Relaxed structures from a DFT study of these cases:
- an N vacancy with added H near the interface of Si3N4 on the polar faces of Al0.25Ga0.75N
- an N vacancy near the interface of Si3N4 on the polar faces of Al0.25Ga0.75N

They can include metastable forms and reference structures, such as a clean host or a free molecule. Learned potentials proposed many of the starting structures, and made any amorphous part.

A periodic cell (Al20Ga55H22N145Si50, charge +3, net moment 1 μB), relaxed in r2SCAN:
292
Lattice="11.4786 0 0 -0.4415 11.4701 0 -0.3003 -0.2072 23.7841" pbc="T T T"
H 7.264 10.332 0.009
N 10.19 1.204 0.472
N 0.034 6.633 0.535
N 9.173 4.408 0.674
N 6.987 1.984 0.773
N 3.83 2.719 0.826
N 0.742 3.522 0.835
N 6.088 5.03 0.757
N 2.124 8.906 0.829
N 10.556 9.684 0.813
N 4.303 11.082 0.768
N 1.632 0.424 0.938
N 8.294 7.373 0.908
N 5.238 8.049 0.891
N 7.462 10.428 0.995
N 3.075 5.801 1.054
Ga 8.736 2.497 1.242
Ga 10.12 7.87 1.329
Al 9.242 10.971 1.309
Ga 6.535 0.283 1.421
Ga 3.358 0.884 1.431
Al 0.389 1.671 1.354
Ga 5.692 3.187 1.397
Ga 10.937 4.87 1.403
Ga 7.845 5.574 1.443
Ga 1.712 7.112 1.401
Al 0.828 10.199 1.407
Ga 2.54 4.003 1.48
Al 4.84 6.291 1.455
Ga 6.99 8.644 1.536
Ga 3.902 9.343 1.492
N 9.223 10.938 3.228
N 0.356 1.759 3.27
N 8.787 2.518 3.251
N 10.959 4.848 3.313
N 10.099 7.844 3.289
N 0.857 10.075 3.317
N 6.524 0.208 3.368
N 3.485 0.959 3.376
N 5.658 3.323 3.351
N 2.573 4.073 3.4
N 7.817 5.551 3.365
N 4.799 6.325 3.353
N 1.739 7.105 3.362
N 6.941 8.613 3.444
N 3.891 9.324 3.414
Ga 1.68 0.445 3.919
Ga 10.091 1.241 3.941
Ga 6.998 2.013 3.929
Ga 10.541 9.653 3.93
Ga 3.91 2.748 3.987
Ga 0.786 3.518 3.974
Ga 9.193 4.287 3.957
Al 6.087 5.051 3.972
Al 3.034 5.832 3.966
Ga -0.051 6.607 3.998
Ga 8.327 7.346 3.978
Al 5.211 8.092 4.011
Al 2.135 8.869 3.999
Ga 7.453 10.437 3.969
Ga 4.343 11.15 4.031
N 1.689 0.457 5.893
N 10.093 1.227 5.896
N 6.985 1.961 5.9
N 3.89 2.754 5.924
N 0.772 3.548 5.926
N 9.25 4.305 5.91
N 6.101 5.05 5.856
N 2.991 5.85 5.865
N -0.033 6.562 5.947
N 8.333 7.363 5.916
N 5.187 8.13 5.889
N 2.156 8.85 5.9
N 10.532 9.652 5.884
N 7.421 10.456 5.923
N 4.365 11.131 5.981
Al 6.544 0.216 6.525
Ga 8.758 2.499 6.51
Ga 5.668 3.26 6.527
Ga 2.568 4.048 6.524
Al 10.979 4.808 6.531
Ga 7.87 5.563 6.499
Ga 4.774 6.325 6.52
Al 1.71 7.102 6.508
Ga 10.108 7.879 6.534
Ga 6.975 8.646 6.504
Al 3.888 9.369 6.519
Ga 9.209 10.916 6.546
Ga 3.449 0.963 6.557
Ga 0.38 1.732 6.552
Ga 0.822 10.146 6.554
N 6.534 0.219 8.432
N 10.994 4.8 8.444
N 7.824 5.561 8.445
N 1.711 7.099 8.403
N 3.915 9.332 8.412
N 3.417 1.001 8.523
N 0.415 1.696 8.53
N 8.757 2.502 8.458
N 5.631 3.285 8.487
N 2.616 4.007 8.482
N 4.822 6.319 8.476
N 10.101 7.915 8.487
N 6.945 8.626 8.457
N 0.833 10.189 8.541
N 9.215 10.912 8.51
Ga 9.19 4.309 9.017
Al 6.098 5.033 9.038
Ga 8.317 7.368 9.019
Al 5.216 8.095 9.019
Ga 10.086 1.237 9.108
Ga 6.979 1.999 9.084
Al 3.902 2.752 9.09
Ga 0.854 3.504 9.101
Ga 3.019 5.816 9.079
Ga -0.053 6.622 9.05
Ga 2.151 8.865 9.112
Ga 7.424 10.415 9.075
Ga 4.307 11.139 9.053
Al 1.718 0.452 9.166
Ga 10.55 9.684 9.207
N 6.115 5.002 10.939
N 5.199 8.092 10.909
N 3.907 2.76 10.994
N 9.197 4.316 10.96
N 2.959 5.843 11.031
N -0.046 6.653 11.009
N 8.342 7.389 10.952
N 7.427 10.421 11.042
N 4.258 11.055 10.999
N 1.689 0.451 11.105
N 10.07 1.303 11.065
N 7.041 1.984 11.064
N 0.847 3.47 11.125
N 2.173 8.811 11.09
N 10.544 9.745 11.293
Ga 11.008 4.806 11.423
Ga 7.836 5.616 11.537
Ga 4.777 6.284 11.544
Ga 6.959 8.617 11.536
Ga 6.458 0.172 11.58
Al 0.356 1.694 11.649
Al 8.779 2.58 11.575
Ga 5.669 3.226 11.621
Al 3.925 9.28 11.593
Ga 3.484 0.97 11.702
Al 1.678 7.077 11.654
Ga 10.056 7.93 11.731
Ga 2.629 4.054 11.754
Ga 9.112 11.044 11.76
Ga 0.95 10.127 11.875
H 10.079 6.008 12.858
H 0.229 1.536 13.238
H 3.77 1.147 13.296
N 6.076 -0.002 13.411
N 8.921 2.962 13.399
N 10.656 5.345 13.385
N 5.008 6.133 13.445
N 6.943 8.33 13.434
N 8.052 5.806 13.487
N 2.965 4.296 13.633
N 1.457 7.155 13.561
N 4.062 8.729 13.559
N 5.565 3.151 13.716
N 9.012 0.008 13.807
N 1.554 9.841 13.828
H 6.541 3.371 13.943
H 4.295 9.671 13.926
Si 9.067 4.559 13.964
Si 8.326 7.449 13.959
Si 5.467 7.641 14.044
H 0.261 4.169 14.071
Si 4.574 4.671 14.193
Si -0.061 6.786 14.185
H 0.46 2.59 14.258
Si 2.423 8.401 14.338
Si 5.557 1.333 14.422
H 9.309 10.985 14.36
Si 6.936 11.193 14.474
Si 8.814 1.713 14.561
N 0.504 3.488 14.802
N 7.236 1.393 15.125
Si 2.232 3.914 15.097
Si 0.887 10.64 15.114
N 1.478 0.857 15.381
N 10.664 10.638 15.547
N 9.173 4.362 15.624
N 8.521 7.929 15.639
N 10.107 1.86 15.747
N 3.343 2.731 15.705
N 4.633 0.461 15.765
N 5.708 7.658 15.752
N 6.581 10.191 15.779
N 4.692 4.83 15.927
N -0.369 6.811 15.867
Si 10.555 3.474 16.035
N 2.817 8.056 16.011
Si -0.136 0.792 16.169
Si 3.001 1.172 16.155
H 9.044 5.16 16.237
N 1.941 5.25 16.212
Si 7.048 8.615 16.275
Si 9.81 7.613 16.749
N 1.312 10.063 16.748
Si 4.528 3.343 16.838
Si 4.389 7.934 16.756
Si 5.267 10.876 16.78
H 6.417 2.074 16.917
Si 3.443 5.402 17.044
Si 0.517 5.739 17.025
Si -0.34 10.198 17.171
N -0.376 4.188 17.446
N 4.259 9.578 17.39
Si 2.524 9.181 17.46
N 5.685 2.365 17.572
H 6.823 6.033 17.666
N 2.584 1.359 17.796
N 10.326 8.912 17.797
N -0.152 0.313 17.872
N 9.406 6.428 17.905
N 4.054 6.702 17.944
N 6.859 0.127 18.024
N 3.473 4.012 18.039
N 7.115 8.765 17.988
H 2.068 0.61 18.232
N 0.617 6.739 18.433
H 8.709 2.141 18.594
Si 7.932 5.987 18.633
Si 7.378 10.363 18.728
Si 2.664 2.739 18.798
Si 10.067 3.871 18.924
Si 5.916 1.278 19.007
N 9.65 2.199 18.973
N 8.368 4.427 19.187
Si 10.57 6.51 19.213
N 2.102 8.852 19.183
Si 10.359 0.676 19.297
N 8.981 10.664 19.361
Si 10.113 9.294 19.508
Si 6.508 8.124 19.559
Si 4.282 6.279 19.672
N 4.978 -0.06 19.8
N 1.289 3.03 19.824
Si 1.614 7.271 19.798
N 10.943 4.978 19.92
N 3.809 2.31 19.977
N 5.429 4.905 20.009
N 2.571 5.862 20.13
N 7.505 6.856 20.081
N 4.899 7.922 20.11
N 6.402 2.482 20.222
N 9.901 7.76 20.157
N 6.64 9.752 20.158
Si 7.113 4.049 20.286
N 2.141 0.32 20.36
Si 1.72 10.066 20.439
Si 1.14 4.656 20.474
N -0.027 9.885 20.458
Si 3.776 0.745 20.645
Si 4.896 3.375 20.607
Si 4.785 9.737 20.648
Si 1.125 1.593 20.911
N 10.987 0.93 21.003
H -0.387 10.694 20.982
Si 8.695 7.367 21.314
N 0.707 7.37 21.41
H 0.17 8.238 21.37
N 3.14 9.875 21.524
Si 7.264 10.091 21.762
N 8.367 0.282 22.005
N 7.352 4.325 22.025
N 0.791 4.838 22.195
N 9.551 6.025 22.207
N 8.21 8.742 22.162
H 7.56 0.824 22.339
N 4.078 0.944 22.323
N 4.501 3.659 22.266
N 5.534 10.144 22.252
Si 9.803 1.252 22.377
N 1.668 2.299 22.394
N 10.114 3.039 22.373
H 5.471 6.143 22.389
Si -0.167 6.247 22.493
Si 8.96 4.404 22.684
Si 5.776 4.751 22.784
Si 4.055 10.827 22.802
Si 3.423 2.409 22.886
Si 0.365 3.347 22.891
H 1.891 8.681 23.59
H 10.2 9.454 23.573
H 7.938 7.326 23.68
H 4.983 7.918 23.655

A periodic cell (Al20Ga55H22N145Si50, charge +4), relaxed in r2SCAN:
292
Lattice="11.4786 0 0 -0.4415 11.4701 0 -0.3003 -0.2072 23.7841" pbc="T T T"
H 7.272 10.313 0.013
N 10.195 1.201 0.47
N 0.039 6.635 0.536
N 9.173 4.409 0.677
N 6.99 1.983 0.812
N 3.832 2.719 0.833
N 0.744 3.526 0.839
N 6.087 5.03 0.761
N 2.125 8.903 0.832
N 10.561 9.684 0.812
N 4.303 11.081 0.774
N 8.301 7.371 0.915
N 5.242 8.046 0.903
N 1.638 0.43 0.983
N 3.089 5.804 0.989
N 7.466 10.422 0.998
Ga 8.751 2.506 1.252
Ga 10.131 7.864 1.336
Al 9.245 10.965 1.316
Ga 6.538 0.264 1.432
Al 0.381 1.699 1.365
Ga 5.683 3.203 1.407
Ga 10.944 4.88 1.407
Ga 7.838 5.576 1.45
Ga 1.766 7.069 1.387
Al 0.831 10.172 1.415
Ga 3.385 0.9 1.451
Ga 2.563 4.073 1.468
Al 4.784 6.281 1.454
Ga 6.987 8.633 1.546
Ga 3.902 9.33 1.499
N 9.227 10.938 3.23
N 0.358 1.755 3.272
N 8.792 2.517 3.25
N 10.963 4.848 3.315
N 10.103 7.846 3.293
N 0.86 10.084 3.318
N 6.529 0.209 3.372
N 3.487 0.957 3.386
N 5.663 3.322 3.357
N 2.575 4.064 3.406
N 7.825 5.55 3.369
N 4.817 6.33 3.368
N 1.735 7.115 3.369
N 3.896 9.324 3.42
N 6.948 8.614 3.452
Ga 1.682 0.447 3.935
Ga 10.094 1.237 3.945
Ga 7 2.014 3.936
Al 3.04 5.836 3.939
Ga 10.543 9.652 3.933
Ga 3.905 2.757 3.989
Ga 0.798 3.522 3.973
Ga 9.2 4.291 3.958
Al 6.09 5.06 3.976
Ga -0.039 6.612 3.998
Ga 8.332 7.346 3.98
Al 5.217 8.085 4.016
Al 2.138 8.864 4
Ga 7.458 10.433 3.973
Ga 4.346 11.144 4.036
N 1.693 0.46 5.9
N 10.097 1.228 5.897
N 6.991 1.961 5.903
N 3.896 2.754 5.928
N 0.775 3.546 5.929
N 9.254 4.303 5.912
N 6.107 5.047 5.862
N 2.995 5.85 5.857
N 8.338 7.363 5.92
N 5.192 8.133 5.896
N 2.16 8.855 5.903
N 10.537 9.654 5.887
N 7.425 10.457 5.927
N -0.031 6.562 5.951
N 4.369 11.133 5.986
Al 6.549 0.216 6.527
Ga 8.763 2.5 6.511
Ga 5.673 3.261 6.527
Ga 2.573 4.055 6.516
Al 10.983 4.808 6.528
Ga 7.875 5.563 6.497
Ga 4.775 6.325 6.513
Al 1.717 7.101 6.499
Ga 10.113 7.878 6.532
Ga 6.978 8.646 6.503
Al 3.892 9.369 6.52
Ga 9.214 10.917 6.545
Ga 3.454 0.965 6.559
Ga 0.384 1.735 6.555
Ga 0.829 10.146 6.555
N 6.538 0.219 8.435
N 10.998 4.798 8.444
N 7.83 5.562 8.448
N 1.719 7.101 8.399
N 3.919 9.334 8.415
N 3.422 1.004 8.527
N 0.42 1.696 8.534
N 8.762 2.502 8.461
N 5.636 3.285 8.49
N 2.621 4.009 8.482
N 4.825 6.32 8.476
N 10.106 7.916 8.49
N 6.949 8.627 8.459
N 0.84 10.193 8.544
N 9.219 10.916 8.51
Ga 9.194 4.308 9.013
Al 6.101 5.035 9.033
Ga -0.044 6.619 9.034
Ga 8.32 7.37 9.01
Al 5.22 8.095 9.015
Ga 4.311 11.14 9.049
Ga 10.091 1.239 9.109
Ga 6.983 1.999 9.083
Al 3.907 2.756 9.087
Ga 0.859 3.504 9.095
Ga 3.024 5.818 9.072
Ga 2.156 8.865 9.107
Ga 7.429 10.416 9.071
Al 1.724 0.455 9.168
Ga 10.556 9.69 9.191
N 6.119 5.005 10.936
N 5.204 8.094 10.909
N 3.912 2.764 10.999
N 9.201 4.317 10.96
N 2.964 5.845 11.032
N -0.038 6.649 11
N 8.346 7.39 10.953
N 7.434 10.42 11.04
N 4.262 11.057 10.999
N 1.7 0.456 11.117
N 10.077 1.304 11.068
N 7.044 1.983 11.067
N 0.853 3.472 11.125
N 2.175 8.812 11.09
N 10.551 9.75 11.293
Ga 11.012 4.803 11.413
Ga 7.84 5.615 11.527
Ga 4.782 6.286 11.537
Ga 6.962 8.62 11.534
Ga 6.465 0.169 11.573
Al 8.782 2.579 11.573
Ga 5.678 3.231 11.616
Al 1.683 7.079 11.648
Al 3.928 9.281 11.586
Ga 3.498 0.974 11.69
Al 0.361 1.698 11.651
Ga 2.631 4.058 11.744
Ga 10.072 7.929 11.665
Ga 9.114 11.046 11.758
Ga 0.956 10.129 11.868
H 10.08 6.009 12.839
H 0.235 1.55 13.243
H 3.855 1.175 13.307
N 6.073 -0.027 13.403
N 8.918 2.965 13.398
N 10.65 5.352 13.379
N 5.007 6.134 13.446
N 6.938 8.331 13.435
N 8.046 5.808 13.484
N 2.967 4.303 13.637
N 1.45 7.158 13.562
N 4.057 8.729 13.559
N 5.566 3.157 13.711
N 9.007 0.011 13.806
N 1.554 9.843 13.828
H 6.54 3.366 13.949
H 4.294 9.673 13.917
Si 9.066 4.56 13.959
Si 8.304 7.441 13.972
Si 5.46 7.646 14.043
H 0.25 4.178 14.069
H 0.454 2.598 14.246
Si 4.584 4.669 14.193
Si -0.075 6.794 14.183
Si 2.421 8.405 14.332
Si 5.525 1.321 14.382
H 9.303 10.988 14.358
Si 6.931 11.195 14.471
Si 8.8 1.715 14.556
N 0.497 3.495 14.799
N 7.215 1.393 15.108
Si 2.22 3.923 15.098
Si 0.877 10.636 15.111
N 1.467 0.854 15.378
N 10.654 10.636 15.546
N 9.169 4.368 15.621
N 8.514 7.926 15.646
N 10.094 1.861 15.746
N 3.325 2.735 15.703
N 4.621 0.461 15.76
N 5.703 7.659 15.752
N 6.577 10.193 15.78
N 4.694 4.827 15.929
N -0.371 6.813 15.87
Si 10.547 3.474 16.031
N 2.815 8.056 16.01
Si 2.987 1.17 16.149
Si -0.149 0.792 16.163
H 9.04 5.168 16.231
N 1.941 5.254 16.218
Si 7.041 8.618 16.276
N 1.301 10.059 16.746
Si 4.52 3.341 16.829
Si 9.807 7.613 16.751
Si 4.386 7.931 16.757
Si 5.262 10.882 16.771
H 6.411 2.068 16.916
Si 3.445 5.402 17.046
Si 0.51 5.739 17.023
Si -0.35 10.2 17.169
N -0.38 4.187 17.444
N 4.247 9.582 17.382
Si 2.512 9.18 17.459
N 5.664 2.342 17.563
H 6.818 6.037 17.669
N 2.571 1.357 17.791
N 10.316 8.913 17.799
N -0.159 0.314 17.871
N 9.405 6.433 17.913
N 4.053 6.703 17.946
N 6.842 0.124 18.025
N 3.472 4.008 18.037
N 7.106 8.765 17.989
H 2.034 0.615 18.215
N 0.613 6.738 18.434
H 8.694 2.143 18.618
Si 7.93 5.985 18.631
Si 7.368 10.366 18.729
Si 2.665 2.732 18.797
Si 10.062 3.87 18.919
Si 5.894 1.27 19.009
N 9.645 2.2 18.973
N 8.366 4.429 19.189
Si 10.571 6.507 19.219
N 2.099 8.849 19.181
Si 10.354 0.679 19.296
N 8.972 10.667 19.359
Si 10.102 9.302 19.502
Si 6.506 8.129 19.558
Si 4.279 6.275 19.674
N 4.973 -0.074 19.808
N 1.304 3.024 19.838
Si 1.612 7.267 19.795
N 10.946 4.973 19.913
N 3.832 2.292 19.953
N 5.429 4.903 20.001
N 2.568 5.859 20.127
N 7.511 6.865 20.082
N 4.899 7.919 20.111
N 6.406 2.483 20.204
N 9.889 7.763 20.159
N 6.637 9.753 20.162
Si 7.116 4.052 20.292
N 2.137 0.316 20.36
Si 1.716 10.061 20.439
Si 1.141 4.652 20.481
N -0.035 9.881 20.456
Si 3.771 0.738 20.649
Si 4.894 3.374 20.605
Si 4.78 9.729 20.657
Si 1.119 1.585 20.918
N 10.982 0.923 21.004
H -0.4 10.683 20.989
Si 8.692 7.364 21.334
N 0.682 7.36 21.39
H 0.161 8.237 21.368
N 3.133 9.87 21.527
Si 7.258 10.096 21.766
N 8.359 0.287 22.002
N 7.345 4.322 22.026
N 0.777 4.828 22.186
N 9.548 6.022 22.206
N 8.206 8.746 22.164
H 7.55 0.834 22.319
N 4.073 0.941 22.325
N 4.503 3.647 22.258
N 5.528 10.145 22.252
Si 9.799 1.255 22.383
N 1.66 2.281 22.407
N 10.107 3.035 22.37
H 5.463 6.141 22.38
Si -0.168 6.239 22.51
Si 8.955 4.4 22.691
Si 5.762 4.755 22.795
Si 4.05 10.824 22.812
Si 3.425 2.41 22.899
Si 0.36 3.347 22.901
H 1.904 8.671 23.595
H 10.205 9.449 23.572
H 7.939 7.319 23.689
H 4.976 7.902 23.666

A periodic cell (Al20Ga55H22N145Si50, charge +1, net moment 1 μB), relaxed in r2SCAN:
292
Lattice="11.4786 0 0 -0.4415 11.4701 0 -0.3003 -0.2072 23.7841" pbc="T T T"
H 7.289 10.311 0.019
N 10.207 1.194 0.475
N 0.052 6.625 0.541
N 9.185 4.402 0.681
N 7.002 1.974 0.785
N 3.843 2.708 0.837
N 0.76 3.516 0.841
N 6.102 5.021 0.77
N 2.136 8.892 0.842
N 10.573 9.674 0.822
N 4.317 11.072 0.777
N 1.647 0.41 0.948
N 8.316 7.365 0.92
N 5.255 8.036 0.912
N 3.112 5.799 0.95
N 7.48 10.415 1.005
Ga 8.753 2.492 1.242
Ga 10.151 7.852 1.332
Al 9.261 10.962 1.313
Ga 6.549 0.271 1.422
Ga 3.371 0.887 1.437
Al 0.415 1.672 1.354
Ga 5.7 3.182 1.397
Ga 10.962 4.866 1.401
Ga 7.847 5.566 1.446
Ga 1.802 7.043 1.374
Al 0.85 10.181 1.413
Ga 2.589 4.09 1.457
Al 4.775 6.263 1.45
Ga 6.999 8.626 1.543
Ga 3.913 9.324 1.495
N 9.239 10.93 3.234
N 0.369 1.748 3.273
N 8.802 2.509 3.255
N 10.976 4.84 3.315
N 10.114 7.836 3.296
N 0.871 10.069 3.327
N 6.54 0.199 3.372
N 3.502 0.947 3.385
N 5.674 3.314 3.358
N 2.587 4.049 3.407
N 7.838 5.541 3.372
N 4.836 6.322 3.375
N 1.746 7.106 3.375
N 3.908 9.313 3.423
N 6.961 8.607 3.454
Ga 1.695 0.438 3.916
Ga 10.108 1.235 3.941
Ga 7.009 2.007 3.928
Al 3.053 5.822 3.921
Ga 10.558 9.643 3.93
Ga 3.915 2.746 3.984
Ga 0.816 3.511 3.964
Ga 9.214 4.28 3.951
Al 6.1 5.049 3.972
Ga -0.021 6.603 3.991
Ga 8.344 7.336 3.977
Al 5.228 8.072 4.012
Al 2.147 8.849 3.996
Ga 7.468 10.428 3.967
Ga 4.356 11.137 4.031
N 1.705 0.452 5.895
N 10.109 1.219 5.899
N 7.001 1.951 5.904
N 3.909 2.742 5.93
N 0.786 3.536 5.924
N 9.266 4.293 5.908
N 6.121 5.035 5.861
N 3.01 5.837 5.852
N 8.349 7.354 5.921
N 5.203 8.123 5.896
N 2.174 8.845 5.903
N 10.547 9.643 5.889
N 7.435 10.449 5.926
N -0.019 6.552 5.95
N 4.381 11.123 5.987
Al 6.559 0.208 6.528
Ga 8.773 2.491 6.51
Ga 5.682 3.251 6.53
Ga 2.583 4.042 6.515
Al 10.996 4.795 6.522
Ga 7.886 5.55 6.495
Ga 4.787 6.311 6.51
Al 1.733 7.088 6.492
Ga 10.127 7.866 6.532
Ga 6.987 8.638 6.5
Al 3.904 9.36 6.519
Ga 0.842 10.139 6.548
Ga 9.223 10.909 6.543
Ga 3.465 0.956 6.558
Ga 0.397 1.729 6.555
N 6.549 0.211 8.437
N 11.01 4.786 8.427
N 7.842 5.549 8.441
N 1.738 7.087 8.391
N 3.93 9.324 8.412
N 3.432 0.992 8.527
N 0.429 1.689 8.533
N 8.772 2.495 8.458
N 5.646 3.277 8.495
N 2.627 3.995 8.48
N 4.842 6.305 8.474
N 10.121 7.902 8.492
N 6.955 8.62 8.454
N 0.853 10.182 8.535
N 9.226 10.906 8.508
Ga 9.215 4.302 9.02
Al 6.12 5.024 9.047
Ga -0.022 6.593 9.025
Ga 8.321 7.357 9.002
Al 5.226 8.081 9.017
Ga 10.1 1.231 9.112
Ga 6.994 1.992 9.09
Al 3.913 2.746 9.097
Ga 0.862 3.502 9.122
Ga 3.04 5.799 9.079
Ga 2.167 8.852 9.11
Ga 7.436 10.406 9.082
Ga 4.321 11.129 9.059
Al 1.731 0.446 9.17
Ga 10.57 9.688 9.187
N 8.354 7.39 10.931
N 5.206 8.076 10.905
N 3.918 2.754 11
N 9.218 4.312 10.95
N 6.151 4.998 10.951
N 2.985 5.821 11.027
N -0.001 6.637 10.985
N 7.436 10.409 11.049
N 4.272 11.044 11.004
N 1.696 0.44 11.103
N 10.078 1.291 11.063
N 7.055 1.978 11.067
N 0.839 3.478 11.126
N 2.188 8.798 11.084
N 10.562 9.733 11.276
Ga 10.996 4.836 11.513
Ga 7.887 5.615 11.55
Ga 10.108 7.887 11.55
Ga 6.962 8.605 11.543
Ga 6.47 0.168 11.592
Al 8.796 2.581 11.582
Ga 5.683 3.222 11.63
Ga 4.798 6.263 11.555
Al 3.936 9.267 11.598
Ga 3.49 0.963 11.709
Al 0.364 1.696 11.658
Al 1.721 7.059 11.668
Ga 2.622 4.04 11.779
Ga 9.122 11.035 11.772
Ga 0.965 10.11 11.88
H 0.23 1.507 13.235
H 3.742 1.122 13.294
H 9.352 8.298 13.273
N 6.088 0.01 13.422
N 8.937 2.989 13.389
N 10.865 5.172 13.446
N 6.85 8.309 13.43
N 8.222 5.876 13.452
N 5.006 6.097 13.458
N 1.563 7.076 13.561
N 4.047 8.715 13.563
N 5.574 3.143 13.719
N 2.953 4.252 13.656
N 9.016 0.019 13.8
N 1.539 9.786 13.824
H 6.548 3.378 13.946
H 0.025 4.466 13.877
Si 9.201 4.603 13.939
H 4.293 9.649 13.94
Si 8.249 7.504 13.966
Si -0.008 6.738 14.135
Si 5.419 7.616 14.059
Si 4.551 4.64 14.213
H 0.457 2.622 14.306
Si 2.427 8.356 14.337
Si 5.579 1.343 14.442
H 9.317 11.009 14.362
Si 6.951 11.208 14.487
Si 8.826 1.751 14.565
N 0.558 3.374 15.003
N 7.248 1.406 15.136
Si 2.184 3.876 15.124
Si 0.895 10.595 15.115
N 1.525 0.797 15.372
N 10.668 10.637 15.528
N 9.227 4.35 15.6
N 8.509 7.92 15.643
N 3.381 2.722 15.708
N 4.654 0.45 15.771
N 10.089 1.838 15.764
N 5.7 7.657 15.762
N 6.593 10.19 15.783
N 4.714 4.825 15.941
N -0.348 6.781 15.853
Si 10.622 3.451 16.032
N 2.825 8.047 16.02
Si -0.108 0.803 16.132
Si 3.022 1.165 16.151
H 9.085 5.132 16.227
N 1.959 5.242 16.24
Si 7.047 8.61 16.285
Si 9.829 7.588 16.721
Si 4.545 3.336 16.844
Si 4.388 7.927 16.774
N 1.29 10.018 16.752
Si 5.272 10.867 16.787
H 6.433 2.063 16.928
Si 0.519 5.727 17.025
Si 3.454 5.388 17.054
Si -0.36 10.199 17.156
N 4.256 9.575 17.4
N 11.083 4.197 17.472
Si 2.517 9.166 17.464
N 5.703 2.358 17.582
H 6.819 6.036 17.673
N 2.589 1.349 17.793
N 10.307 8.908 17.779
N -0.146 0.316 17.854
N 9.404 6.433 17.904
N 6.863 0.119 18.031
N 4.066 6.691 17.957
N 7.107 8.762 17.995
N 3.495 3.998 18.051
H 2.035 0.613 18.206
N 0.616 6.741 18.438
H 8.739 2.132 18.529
Si 7.936 5.986 18.63
Si 7.383 10.358 18.733
Si 2.675 2.728 18.799
Si 10.067 3.875 18.917
Si 5.925 1.275 19.016
N 9.647 2.198 18.982
N 8.364 4.427 19.187
Si 10.57 6.504 19.209
N 2.113 8.841 19.192
Si 10.368 0.678 19.282
N 8.99 10.662 19.355
Si 10.117 9.286 19.491
Si 6.511 8.118 19.568
Si 4.283 6.27 19.683
N 4.988 -0.066 19.811
N 1.3 3.022 19.826
Si 1.611 7.263 19.803
N 10.935 4.976 19.927
N 3.821 2.298 19.98
N 5.432 4.898 20.017
N 2.57 5.854 20.13
N 7.51 6.853 20.085
N 4.904 7.918 20.121
N 6.412 2.477 20.23
N 9.905 7.758 20.156
N 6.649 9.746 20.166
Si 7.118 4.048 20.294
N 2.149 0.313 20.366
N -0.022 9.882 20.442
Si 1.725 10.059 20.439
Si 1.13 4.648 20.474
Si 4.904 3.365 20.616
Si 3.782 0.736 20.654
Si 4.79 9.732 20.657
Si 1.134 1.59 20.914
N 10.995 0.927 20.998
H -0.385 10.694 20.959
Si 8.704 7.362 21.317
N 0.71 7.365 21.416
H 0.167 8.228 21.374
N 3.147 9.872 21.529
Si 7.27 10.085 21.769
N 8.377 0.274 22.011
N 7.358 4.322 22.033
N 0.779 4.824 22.185
N 9.556 6.024 22.214
N 8.217 8.737 22.166
H 7.571 0.819 22.343
N 4.081 0.936 22.332
N 4.518 3.642 22.271
N 5.541 10.141 22.258
Si 9.814 1.249 22.377
N 1.676 2.291 22.398
N 10.116 3.029 22.378
H 5.479 6.137 22.396
Si -0.155 6.238 22.505
Si 8.967 4.399 22.69
Si 5.774 4.747 22.8
Si 4.061 10.822 22.812
Si 3.433 2.407 22.901
Si 0.378 3.344 22.901
H 1.911 8.665 23.604
H 10.223 9.444 23.581
H 7.959 7.314 23.693
H 4.985 7.887 23.675
